Crystal & Space group & experiment & Functional & Formation energy [eV/atom] \\
\hline
In3Ga7 & C2/m & - & r2SCAN meta-GGA & 0.09 \\
CuBr2 & C2/m & formation enthalpy = -142 kJ/mol, or -0.491 eV/atom (monoclinic) & r²SCAN+U+rVV10 & -0.45 \\
Cu3Au-type Mn$_3$Rh & - & - & r2SCAN meta-GGA & -0.33 \\
AuCuRb$_2$S$_2$ & #12 & - & r²SCAN+rVV10 & -0.84 \\
UHTeI & R3m & - & r²SCAN+rVV10 & -0.91 \\
Mn$_2$Zn$_5$ & #15 & - & r2SCAN meta-GGA & -0.06 \\
ordered Rb$_{0.5}$K$_{0.5}$MnBr$_3$ & #15 & - & r²SCAN+U+rVV10 & -1.50 \\
As$_2$Co$_2$NSr$_2$ & #12 & - & r2SCAN meta-GGA & -0.76 \\
Ge$_2$NiSc$_2$ & #127 & - & r2SCAN meta-GGA & -0.77 \\
BaGe$_2$PdRh & #119 & - & r2SCAN meta-GGA & -0.72 \\
Cu$_2$NiSe$_4$Si & #42 & - & r2SCAN meta-GGA & -0.34 \\
Ag$_2$Au$_6$In & #12 & - & r2SCAN meta-GGA & -0.09 \\
CaGeNi$_4$ & #65 & - & r2SCAN meta-GGA & -0.30 \\
Eu2YbSbO6 & P21/c & - & r2SCAN meta-GGA & -2.87 \\
Eu2NiH6 & I4/mmm & - & r2SCAN meta-GGA & -0.58 \\
C$_2$CaNiO$_6$ & #148 & - & r²SCAN+U & -2.01 \\
CsCl-type LiMg & - & - & r2SCAN meta-GGA & -0.05 \\
Ag$_3$Co$_4$O$_{12}$Sr & #204 & - & r²SCAN+U & -0.99 \\
Mn$_8$Sc$_3$Ta & #1 & - & r2SCAN meta-GGA & -0.07 \\
ClCs$_2$ORb & #63 & - & r²SCAN+rVV10 & -1.62 \\
AgIn$_2$Nb & #123 & - & r2SCAN meta-GGA & -0.02 \\
Ag$_2$AsCl$_8$Rb & #2 & - & r²SCAN+rVV10 & -0.92 \\
Ba$_4$Bi$_8$Ga & #25 & - & r²SCAN+rVV10 & -0.71 \\
HfNb$_6$Ta$_5$ & #71 & - & r2SCAN meta-GGA & 0.03 \\
Al$_2$LaY$_2$ & #127 & - & r2SCAN meta-GGA & -0.32 \\
Ir$_5$Y$_4$Zr & #123 & - & r2SCAN meta-GGA & -0.88 \\
Ni$_6$TiZn & #123 & - & r2SCAN meta-GGA & -0.29 \\
InLa$_6$Sb$_2$Te$_3$ & #12 & - & r²SCAN+rVV10 & -1.54 \\
Ca3Ni2Ga4 & C2/m & - & r2SCAN meta-GGA & -0.46 \\
GaMg$_4$Sn$_2$ & #1 & - & r2SCAN meta-GGA & -0.07 \\
CoNi$_9$Sb$_2$ & #123 & - & r2SCAN meta-GGA & -0.04 \\
dicesium mercury tetrabromide & #62 & - & r²SCAN+rVV10 & -1.43 \\